First-principles data

[DFT (r2SCAN)] InGaZnO₄ (amorphous), O atom (bonded to 1 In, 2 Ga and 1 Zn; to 2 Ga and 1 Zn without the defect; 3.39 Å from the defect) at interstitial H (charge +1; as a hydroxyl; nearest metals Ga at 2.3 Å, Ga at 2.4 Å, Zn at 2.6 Å, Zn at 2.6 Å and Ga at 2.9 Å) (remark: such values missed their lab check; a learned potential made the glass): ¹⁷O C_Q = 2.87 MHz, asymmetry η_Q of the quadrupole coupling tensor = 0.65
[LAK on r2SCAN geometries] In₂O₃ (amorphous), O atom (bonded to 4 In; 3.66 Å from the defect) at an O vacancy holding two H (charge 0; as two H on metals; the missing O was bonded to 4 In; nearest metals In at 2.1 Å, In at 2.4 Å, In at 2.7 Å, In at 2.8 Å and In at 3.5 Å) (remark: such values missed their lab check; a learned potential made the glass; includes a lasting rearrangement of the glass): ¹⁷O C_Q = -3.06 MHz
[DFT (r2SCAN)] a-In-Ga-O (cation ratio In:Ga = 1:1), O atom (bonded to 2 In and 1 Ga; 3.17 Å from the defect) at interstitial H (charge +1; as a hydroxyl; nearest metals In at 2.6 Å, Ga at 2.8 Å, In at 2.8 Å, Ga at 3.0 Å and Ga at 3.0 Å) (remark: such values missed their lab check; a learned potential made the glass): ¹⁷O C_Q = 4.29 MHz, asymmetry η_Q of the quadrupole coupling tensor = 0.76
[LAK on r2SCAN geometries] amorphous In-Ga-Zn oxide (In:Ga:Zn = 2:1:3), O atom (bonded to 1 In, 1 Ga and 1 Zn; 3.91 Å from the defect) at interstitial H (charge -1; as a hydroxyl; nearest metals Zn at 2.5 Å, Zn at 2.5 Å, Zn at 2.6 Å, In at 2.7 Å and In at 2.7 Å) (remark: such values missed their lab check; a learned potential made the glass; metals trap two of the electrons, and in HSE06 such forms are almost never as stable as charge +1; includes a lasting rearrangement of the glass): ¹⁷O C_Q = 4.60 MHz
[LAK on r2SCAN geometries] amorphous mixed oxide of indium, gallium and zinc in the atomic proportions 5:1:6, O atom (bonded to 3 In and 1 Zn; to 3 In without the defect; 2.60 Å from the defect) at interstitial H (charge -1; as H on metal; nearest metals In at 1.9 Å, In at 2.0 Å, In at 2.2 Å, Zn at 2.9 Å and In at 3.5 Å) (remark: such values missed their lab check; a learned potential made the glass; usually not the lowest form at this charge; includes a lasting rearrangement of the glass): ¹⁷O C_Q = 1.62 MHz
[r2SCAN with semicore states] amorphous mixed oxide of indium, gallium and zinc in the atomic proportions 2:1:1, O atom (bonded to 3 In and 1 Zn at 2.12 to 2.37 Å), defect-free, quenched sample 5 (remark: such values missed their lab check; a learned potential made the glass): ¹⁷O C_Q = -3.13 MHz
[HSE06 on r2SCAN geometries] Ga₂O₃ (amorphous), O atom (bonded to 3 Ga; 2.67 Å from the defect) at an O vacancy holding one H (charge -1; as H on metal; the missing O was bonded to 3 Ga; nearest metals Ga at 1.5 Å, Ga at 1.7 Å, Ga at 2.2 Å, Ga at 2.9 Å and Ga at 3.4 Å) (remark: such values missed their lab check; a learned potential made the glass; metals trap two of the electrons, and in HSE06 such forms are almost never as stable as charge +1; includes a lasting rearrangement of the glass): ¹⁷O C_Q = 7.38 MHz
[HSE06 on r2SCAN geometries] amorphous mixed oxide of indium, gallium and zinc in the atomic proportions 1:2:1, O atom (bonded to 1 In and 2 Ga at 1.86 to 2.14 Å), defect-free, quenched sample 4 (remark: such values missed their lab check; a learned potential made the glass): ¹⁷O C_Q = 6.75 MHz
[LAK on r2SCAN geometries] a-In-Zn-O (cation ratio In:Zn = 1:5), O atom (bonded to 1 In and 2 Zn; to 1 In and 3 Zn without the defect; 1.52 Å from the defect) at interstitial H (charge -1; as a hydroxyl; nearest metals Zn at 2.4 Å, Zn at 2.5 Å, Zn at 2.5 Å, Zn at 2.6 Å and Zn at 2.7 Å) (remark: such values missed their lab check; a learned potential made the glass; metals trap two of the electrons, and in HSE06 such forms are almost never as stable as charge +1; includes a lasting rearrangement of the glass; the sign means little, as η is near 1): ¹⁷O C_Q = -3.04 MHz
[DFT (r2SCAN)] amorphous In-Zn oxide (In:Zn = 1:3), O atom (bonded to 2 In and 2 Zn; 3.97 Å from the defect) at interstitial H (charge +1; as a hydroxyl; nearest metals Zn at 2.4 Å, Zn at 2.5 Å, Zn at 2.5 Å, Zn at 2.5 Å and In at 2.6 Å) (remark: such values missed their lab check; a learned potential made the glass): ¹⁷O C_Q = -1.49 MHz, asymmetry η_Q of the quadrupole coupling tensor = 0.83
[DFT (r2SCAN)] amorphous mixed oxide of indium, gallium and zinc in the atomic proportions 4:2:3, O atom (bonded to 1 In, 1 Ga and 2 Zn at 1.84 to 2.41 Å), defect-free, quenched sample 1 (remark: such values missed their lab check; a learned potential made the glass; the sign means little, as η is near 1): ¹⁷O C_Q = -2.95 MHz, asymmetry η_Q of the quadrupole coupling tensor = 0.91
[HSE06 on r2SCAN geometries] amorphous In-Ga-Zn oxide (In:Ga:Zn = 3:1:1), O atom (bonded to 3 In and 1 Ga; 2.35 Å from the defect) at an O vacancy (charge +2; the missing O was bonded to 2 In, 1 Ga and 1 Zn; nearest metals Zn at 2.1 Å, In at 2.4 Å, Ga at 2.5 Å, In at 2.7 Å and Zn at 3.3 Å) (remark: such values missed their lab check; a learned potential made the glass; includes a lasting rearrangement of the glass): ¹⁷O C_Q = -3.33 MHz
[HSE06 on r2SCAN geometries] amorphous mixed oxide of indium, gallium and zinc in the atomic proportions 2:1:2, O atom (bonded to 3 In and 1 Zn; 3.43 Å from the defect) at interstitial H (charge -1; as H on metal; nearest metals In at 1.9 Å, In at 2.0 Å, Zn at 3.1 Å, Zn at 3.3 Å and Zn at 3.5 Å) (remark: such values missed their lab check; a learned potential made the glass; usually not the lowest form at this charge; includes a lasting rearrangement of the glass): ¹⁷O C_Q = -2.80 MHz
[HSE06 on r2SCAN geometries] a-In-Zn-O (cation ratio In:Zn = 5:1), O atom (bonded to 5 In; to 4 In without the defect; 3.05 Å from the defect) at an O vacancy (charge +2; the missing O was bonded to 3 In and 1 Zn; nearest metals Zn at 2.5 Å, In at 2.6 Å, In at 2.7 Å, In at 2.7 Å and In at 3.0 Å) (remark: such values missed their lab check; a learned potential made the glass): ¹⁷O C_Q = 2.46 MHz
[DFT (r2SCAN)] amorphous In-Ga-Zn oxide (In:Ga:Zn = 5:1:3), O atom (bonded to 2 In, 1 Ga and 1 Zn at 1.86 to 2.26 Å), defect-free, quenched sample 1 (remark: such values missed their lab check; a learned potential made the glass): ¹⁷O C_Q = 2.77 MHz, asymmetry η_Q of the quadrupole coupling tensor = 0.28
[HSE06 on r2SCAN geometries] amorphous In-Ga oxide (In:Ga = 1:2), O atom (neighbours Ga at 1.92 Å (which has 6 O), In at 2.08 Å (6 O), In at 2.13 Å (5 O); 3.02 Å from the defect) at interstitial H (charge -1; as H on metal; nearest metals In at 1.8 Å, Ga at 2.1 Å, Ga at 3.1 Å, Ga at 3.4 Å and Ga at 3.7 Å) (remark: such values missed their lab check; a learned potential made the glass; usually not the lowest form at this charge): ¹⁷O C_Q = 5.11 MHz, asymmetry η_Q of the quadrupole coupling tensor = 0.48